Computed values

We ran PBEsol on H3LiMg in R3c (under +2.25% shear between [11-20] and [1-100]) (remark: without LO-TO splitting) and found that its maximum zone-center phonon frequency (no LO-TO splitting) is 1375 cm⁻¹.

We ran r2SCAN+rVV10 on CuSi in Immm (P = 2.5 GPa) and found that its density of states N(E) averaged over approximately E_F ± 0.2 eV is 0.238 states/eV per atom and its Fermi-surface average of v_F is 8.560 10⁵ m/s.

When MoNiPt2 in P4/mmm is calculated with HSE06 (remark: without LO-TO splitting), the maximum zone-center phonon frequency (no LO-TO splitting) is 221 cm⁻¹.

We ran optPBE-vdW on Be3Cd2STe4 in R3m and found that its formation enthalpy is -0.42 eV/atom.

We ran r2SCAN on Cs3RbSr2Ca2As4 in Fmm2 and found that its average ε_∞ is 5.415 and its static refractive index n(0) averaged over directions is 2.327.

When Cd2O6PY in R-3 is calculated with SevenNet-0 (machine-learned potential), the lowest zone-center optical phonon frequency (negative if imaginary) is 67.04 cm⁻¹.

We ran PBEsol on AlAsSZn in R3m (-3.6% isotropic strain within the (0001) plane) and found that its theoretical minimum vertical band gap is 1.065 eV.

We ran PBEsol+D3 on Cs3F6Sb in R3 and found that its formation enthalpy is -2.83 eV/atom.

We ran PBEsol on GeSiC2 in R3m (-1% uniaxial strain along [0001]) (remark: without LO-TO splitting) and found that its maximum zone-center phonon frequency (no LO-TO splitting) is 942 cm⁻¹.

We ran MACE-MPA-0 (machine-learned potential) on K2PbI4 in C2/m (on the lattice of Rb2PbI4) (remark: without LO-TO splitting) and found that its maximum zone-center phonon frequency (no LO-TO splitting) is 99 cm⁻¹.

We ran HISS on Cd6HfO8 in Fm-3m (in the Ca6HfO8 lattice) and found that its theoretical minimum vertical band gap is 2.312 eV.

We ran PBEsol on InTiZr2 in P4/mmm and found that its lowest zone-center optical phonon frequency (negative if imaginary) is 89.18 cm⁻¹, its ρ_ph(300 K) in the ab plane is 37.58 μΩ·cm, its 300 K lattice-scattering resistivity along c is 59.53 μΩ·cm, its e-ph coupling constant is 0.668 and its mean free path of electrons at 300 K is 3.400 nm.